Simulation summary

| crystal | symmetry | method | result |
|---|---|---|---|
| Sr₃PtGa₃Ge₂ | P-62m, No. 189 | DFT (r2SCAN) | states at the Fermi level 0.36 per eV per atom |
| Hf₃PtAl₃Ge₂ | P-62m, No. 189 | DFT (r2SCAN) | mean interband ε2 from 800 to 2500 nm 31 |
| Cs2TcF7 | C2/c | DFT (r2SCAN) | net moment 0.00 μB/atom |
| Cs₂NaBrF₆ | I4/mmm, No. 139 | r2SCAN shifted to the HSE06 gap | onset of direct absorption at 1 per μm 4.80 eV; calculated onset above band gap 0.11 eV; onset of direct absorption at 10 per μm 5.14 eV; direct absorption at 589 nm 0.00 per μm; efficiency of an ideal solar cell 0.5 μm thick by direct absorption 0.0 % |
| magnesium monoxide | P6₃mc, No. 186 | r2SCAN shifted to the HSE06 gap | onset of direct absorption at 1 per μm 5.28 eV; calculated onset above band gap 0.04 eV; onset of direct absorption at 10 per μm 5.74 eV; direct absorption at 589 nm 0.00 per μm; efficiency of an ideal solar cell 0.5 μm thick by direct absorption 0.0 % |
| CaPdO₃ | P6₃22, No. 182 | DFT (r2SCAN) | energy of formation -1.64 eV/atom |
| Cs2US2Cl4 | C2/m | r2SCAN+rVV10 | energy above hull 103 meV/atom; cohesive energy 4.02 eV/atom; density 4.24 g/cm³; formation energy with spin-orbit coupling -1.930 eV/atom |
| C₉H₂₀ClO₃PV | P-1, No. 2 | r2SCAN+rVV10 | electron density of states mass 10 m_e; effective density of conduction states at 300 K 8.2e+20 per cm³; distance to the next conduction band of its spin 0.03 eV; distance to the conduction bottom of the other spin 0.23 eV; hole density of states mass 15 m_e; effective density of valence states at 300 K 1.4e+21 per cm³ |
| Sc₄PtGe₃ | Pmm2, No. 25 | DFT (r2SCAN) | width of hyperbolic range 0.00 eV; mean interband ε2 from 800 to 2500 nm 33 |
| Mg7Sn5 | C2/m | DFT (r2SCAN) | interband ε2 (3 eV) 20; interband ε2 (5 eV) 3.7 |
| Pb(PF₆)Br | P1, No. 1 | DFT (r2SCAN) | r2SCAN gap without the coupling 4.10 eV |
| Ba₄Mn₃ZrO₁₂ | R-3m, No. 166 | r2SCAN+U | electron density of states mass 25 m_e; effective density of conduction states at 300 K 3.2e+21 per cm³; distance to the next conduction band of its spin 0.00 eV; hole mass 2.9 m_e; hole density of states mass 2.4 m_e; effective density of valence states at 300 K 9.2e+19 per cm³ |
| MnRhGe | Pnma | DFT (r2SCAN) | magnetisation 1.02 T; spin polarisation at Fermi level -3 % |
| WMo₄Si₃ | I4/mcm, No. 140 | DFT (r2SCAN) | unscreened plasma energy of free electrons 3.41 eV; least unscreened plasma energy over polarisations 3.17 eV; lowest plasmon 22.32 eV; sunlight absorbed by an opaque piece 39 %; daylight through a 10 nm film 21 %; width of hyperbolic range 0.00 eV |
| Cs2AgICl4 | Imma | r2SCAN+rVV10 | nearest neighbours (Ag–Cl) 2.36 Å; nearest neighbours (I–Cl) 2.56 Å; nearest neighbours (Cs–Cl) 3.26 Å |
| MgTaMoO₆ | P4₂nm, No. 102 | r2SCAN+U shifted to the HSE06 gap | refractive index at long wavelengths 2.36; electronic permittivity 5.58; refractive index at 589 nm 2.58; birefringence at long wavelengths 0.020; birefringence at 589 nm 0.024; onset of direct absorption at 1 per μm 2.03 eV |